With harmonic transition-state theory on RPBE//rev-vdW-DF2, we obtain for the reaction NH3* → NH2* + H* on Ru(0001) precovered with 1.3 dmpd per nm² (1.59 nm² cell, dmpd: 2,4-dimethylpentadienyl) a log10(k<sub>f</sub>/s⁻¹) at 200 °C of 2.7, a log10(k<sub>f</sub>/s⁻¹) at 300 °C of 4.4, a log10(k<sub>f</sub>/s⁻¹) at 400 °C of 5.7 and a log10 of the reverse reaction rate per site in s⁻¹ at unit coverages and 300 °C of 2.5.
With RPBE//r2SCAN+rVV10, we obtain for the reaction H* → H(g) (desorption of a radical) at a surface As adatom on otherwise clean GaAs(111)B-2×2 (a neighbouring As bears nothing, 1.66 nm² cell) (remark: not checked against measurements; the surface rearranged as it relaxed) a ΔE<sub>des</sub> of 1.16 eV.
Calculations on a Zn atom (neighbours O at 1.86, 1.86 and 1.98 Å; nearest metal Zn at 3.01 Å; 2.18 Å from the defect) at an O vacancy (charge +1; the missing O was bonded to 2 In, 1 Ga and 1 Zn; nearest metals In at 1.9 Å, Zn at 2.2 Å, Ga at 2.3 Å, In at 2.8 Å and Zn at 3.7 Å) in amorphous mixed oxide of indium, gallium and zinc in the atomic proportions 2:1:3 with r2SCAN (remark: a learned potential made the glass; this form is never the stable one in HSE06) yield a l = 0 component of the spin population in the atom's PAW augmentation sphere of 0.001 electrons, a l = 1 projected spin population in the atom's PAW augmentation sphere of 0.011 electrons and a n<sub>d</sub>↑ − n<sub>d</sub>↓ in the atom's PAW sphere of 0.015 electrons.
Calculations on bis(tert-butylimido)bis(dimethylamido)molybdenum adsorbed on amorphous Ta<sub>2</sub>O<sub>5</sub> with 4.7 OH/nm² (1.27 nm² cell) with optB88-vdW//r2SCAN+rVV10 (remark: not checked against measurements; a lower, reacted state exists; crowded by its periodic images; one patch of a glass that a learned potential made; the slab has a lower form) yield an adsorption energy for molecular (undissociated) adsorption, negative if favourable of -2.09 eV.
With harmonic transition-state theory on rev-vdW-DF2, we obtain for SiF<sub>2</sub>N(CH<sub>3</sub>)<sub>2</sub>* → N(CH<sub>3</sub>)<sub>2</sub>* + SiF<sub>2</sub>* over the Si-terminated (011) facet of RhSi (MnP-type structure, b < a < c) (remark: this method missed its lab check on barriers) a log10(k<sub>f</sub>/s⁻¹) at 200 °C of 8.1, a log10(k<sub>f</sub>/s⁻¹) at 300 °C of 9.1, a log10(k<sub>f</sub>/s⁻¹) at 400 °C of 9.7 and a log10 of the reverse reaction rate per site in s⁻¹ at unit coverages and 300 °C of 10.7.
With transition-state theory on optB88-vdW//r2SCAN+rVV10, we obtain for bis(cyclopentadienyl)dihydridomolybdenum adsorbed on a full inhibitor layer of acetylacetone (enol) (bound by Hacac → C5H7O2* + ½ H2; 3.4 per nm²) on bare TiN(100) slab (1.78 nm² cell) (remark: not checked against measurements; with estimated vibrations) an Arrhenius desorption activation energy of the intact molecule at 250 °C of 0.60 eV, a base-10 logarithm of the rate constant for desorption of the intact molecule in s⁻¹ at 150 °C of 9.9, a base-10 logarithm of the rate constant for desorption of the intact molecule in s⁻¹ at 250 °C of 11.3 and a base-10 logarithm of the rate constant for desorption of the intact molecule in s⁻¹ at 350 °C of 12.2.
With PBEsol, we obtain for interfacial Ta at coincident Mo(110)/3C-SiC(111) (Si-terminated) (one solute atom per 0.84 nm², matched at 6:5 surface cells, rotated by 19.5°, SiC strained by 2.3% and 0.2%) (remark: the same calculation in r2SCAN missed its lab check; an idealized interface, with no sites tried inside the SiC) a ΔW<sub>sep</sub> per solute atom (Rice-Wang), solute on the Mo fracture surface, negative for embrittlement of 0.10 eV.
Calculations on one H2O molecule in hydrogenated amorphous silicon-carbon alloy (a-SiC:H) with 42 at.% H (model composition Si<sub>40</sub>C<sub>44</sub>H<sub>60</sub>) (at one cell's lowest site, centred 2.37 Å from the nearest atom of the undisturbed glass, closest contact H to H 1.56 Å) with PBE0-D3(BJ) on r2SCAN+rVV10 geometries (remark: not checked against measurements; the glass is a bond-switching model) yield a solution energy (relative to the free gas, negative if bound) of -0.45 eV.
Calculations on the reaction Ir(EtCp)(CO)* → Ir(EtCp)* + CO* on Ir(111) with r2SCAN+rVV10//rev-vdW-DF2 (remark: the same calculation in rev-vdW-DF2 missed its lab check) yield a transition-state energy relative to the adsorbed reactant of 0.04 eV.
Calculations on the gas-phase dissociation GaF3(PMe3) → GaF2(PMe3) + F with PBE0-D3(BJ)//ωB97X-D3(BJ) (remark: not checked against measurements) yield a bond strength (BDE, 0 K) of 5.48 eV.
With HSE06, we obtain for an N vacancy near the interface of Si3N4 on the polar faces of GaN (1.2 Å into the amorphous Si3N4 from interface 1, the Ga face, (0001), of GaN against Si3N4, at a site bonded to 1 Ga + 2 Si) (remark: one site in one model; this method missed its lab check) an a<sub>iso</sub> (29Si, atom with the most spin, q = +2) of -246.4 MHz.
With HSE06, we obtain for the point defect Nb<sub>Si</sub> in Si (charge -1, spin 1, about Td symmetry, nucleus: Si with 4 Si at 2.34 to 2.36 Å, 3.89 Å from the atom with the most spin, mean of 12 alike) (remark: the isotropic part lacks core polarization) an isotropic part of the ²⁹Si hyperfine tensor of -21.7 MHz and an anisotropic HF interaction constant b for ²⁹Si (defined by A∥ = a + 2b) of -0.71 MHz.
Calculations on the (B<sub>Si</sub> + H<sub>i</sub>) complex in low quartz (SiO<sub>2</sub>) (charge 0) with r2SCAN (remark: such values missed their lab check) yield an initial-state chemical shift of the silicon 2p binding energy for one atom 3.1 Å from the centre of the defect, referenced to the perfect lattice of 0.02 eV, an initial-state chemical shift of the oxygen 1s binding energy for one atom 3.3 Å from the centre of the defect, referenced to the perfect lattice of 0.30 eV, an initial-state chemical shift of the silicon 2p binding energy for one atom 3.5 Å from the centre of the defect, referenced to the perfect lattice of -0.05 eV, an initial-state chemical shift of the oxygen 1s binding energy for one atom 3.5 Å from the centre of the defect, referenced to the perfect lattice of 0.13 eV, an initial-state chemical shift of the oxygen 1s binding energy for one atom 3.7 Å from the centre of the defect, referenced to the perfect lattice of -0.05 eV and an initial-state chemical shift of the oxygen 1s binding energy for one atom 3.9 Å from the centre of the defect, referenced to the perfect lattice of 0.06 eV.
With RPBE ΔSCF on r2SCAN+rVV10 geometries, we obtain for a Zn atom (in ClZn; bonded to Cl, and to 3 Cu of the surface) of reacted ZnCl2 (split into ClZn (on Cu) and Cl (on Cu)) on pristine Cu(111) (coverage 1.14 per nm²) (remark: its lab check passed, but had no case like this; its calibration, in a metal, may not carry over; other products may be lower) a Zn 2p3/2 core-level binding energy relative to E<sub>F</sub> (calibrated against one experimental peak) of 1021.42 eV.
With PBEsol, we obtain for Zr-site Al in TiN(111)/o-phase Hf<sub>0.5</sub>Zr<sub>0.5</sub>O<sub>2</sub>/TiN(111) (2.8 Å from the electrode's outer plane at interface 1, at a site bonded to 6 O, 6.3×10¹³ per cm²) (remark: one site in one model; the oxide holds a little charge at the Fermi level; only its sign was checked against measurements) an electron barrier shift (positive for an increase in effective work function) of 0.06 eV.
Calculations on an O atom (bonded to 1 In and 4 Zn; to 1 In and 3 Zn without the defect; 2.76 Å from the defect) at an O vacancy holding two H (charge +2; as one H on metal and a hydroxyl; the missing O was bonded to 1 In and 3 Zn; nearest metals Zn at 1.9 Å, Zn at 2.0 Å, Zn at 2.4 Å, In at 2.6 Å and Ga at 3.1 Å) in amorphous mixed oxide of indium, gallium and zinc in the atomic proportions 1:1:4 with r2SCAN (remark: such values missed their lab check; a learned potential made the glass) yield a ¹⁷O quadrupolar coupling constant C_Q of 3.60 MHz and a η<sub>Q</sub> of 0.45.
With r2SCAN+rVV10, we obtain for the 180° domain wall on (21-30) in wurtzite BN (an IDB* with a kink every 2½ cells, whose step moves those kinks) (remark: not checked against measurements) a domain wall formation energy per unit area of 939.4 mJ/m², an areal energy barrier for rigid domain-wall motion by one step of 630.5 mJ/m², a field for barrierless sideways motion of the domain wall as a whole at T = 0 K of 68 MV/cm and a ΔP across the domain wall of 426.3 μC/cm2.
With LAK with a full core hole on r2SCAN geometries, we obtain for an O atom (neighbours Ga at 1.79 Å (which has 4 O), Ga at 1.88 Å (5 O), Zn at 2.01 Å (5 O)) in amorphous InGaZnO4 (cooled at 270 K/ps) (defect-free, quenched sample 4, rearranged to a lower form, 1 eV broadening, energy scale calibrated to ZnO's measured peak) (remark: such values missed their lab check; a learned potential made the glass) an oxygen K-edge photoabsorption onset (defined by σ reaching 0.25 Mb) of 532.25 eV, an O K-edge absorption centroid position in the 528–548 eV window of 538.59 eV, an E<sub>peak</sub> (O K-edge XAS, peak 1 of 2) of 535.5 eV and an O K-edge photoabsorption peak location (no. 2 of 2) of 539.6 eV.
With LAK + Boltzmann transport with a constant mean free path, we obtain for Zr<sub>5</sub>Sb<sub>3</sub>P [P6<sub>3</sub>/mcm] (r2SCAN structure) (remark: the same calculation in r2SCAN missed its lab check) a 295 K ordinary Hall coeff. (low field, B along a, − for electrons, + for holes) of -2.60 ×10⁻¹⁰ m³/C, an ordinary part of the weak-field Hall coefficient at 295 K for H//c (R<sub>H</sub> < 0 if electron-like) of -10.1 ×10⁻¹⁰ m³/C and an ordinary Hall effect (OHE) coefficient averaged over orientations at 295 K (weak field, negative for electrons) of -5.08 ×10⁻¹⁰ m³/C.
With r2SCAN+rVV10, we obtain for HfO<sub>2</sub> + 9.38 at.% Si (cation basis), orthorhombic Pbca, antipolar (stress-free, one quasi-random Hf29Si3O64 cell) a Q<sub>Bader</sub>(Si), mean of 3.29 e, a Q<sub>Bader</sub>(Hf), mean of 2.73 e and a Q<sub>Bader</sub>(O), mean of -1.39 e.
Calculations on the aqueous half-reaction [FeF(H2O)5]²⁺ + e⁻ ⇌ [FeF(H2O)5]⁺ with ωB97M-V/SMD//B3LYP-D4 with no outer waters and a literature proton hydration energy (remark: this method missed its lab check; the method's mean absolute error on like measurements is 0.49 V) yield a standard redox potential (vs. SHE) of 1.38 V.
With CCSD(T)//ωB97X-D3(BJ), we obtain for the dissociative (e,2e) reaction of gas-phase HfCl<sub>2</sub> leading to neutral HfCl and the Cl⁺ ion (remark: not checked against measurements; spin-contaminated) a thermodynamic threshold (T = 0 K) of 18.06 eV.
Calculations on TaCp(CO) adsorbed on Si-terminated TaSi2(10-12) with rev-vdW-DF2 (remark: the surface itself rearranges) yield a largest C-C bond length inside the adsorbate of 1.43 angstrom, an adsorbate Ta–O bond length of 2.12 angstrom and an adsorbate C–O bond length of 1.39 angstrom.
Calculations on NaZn<sub>4</sub>Sb<sub>3</sub> [P6<sub>3</sub>/mmc] (r2SCAN structure) with LAK + Boltzmann transport with a constant mean free path (remark: not checked against measurements; its Fermi surface is small, so slight doping could change this greatly; it has a gap, or nearly one, in some functional, so may be no metal) yield a transverse orbital magnetoresistance Δρ/ρ at Bλ = 100 T nm (averaged over three axes) of 11 %, a transverse orbital magnetoresistance Δρ/ρ at Bλ = 1000 T nm (averaged over three axes) of 220 %, an orbital magnetoresistance with field parallel to current (average of three axes, B times mean free path = 100 T nm) of 3.7 % and an orbital magnetoresistance with field parallel to current (average of three axes, B times mean free path = 1000 T nm) of 15 %.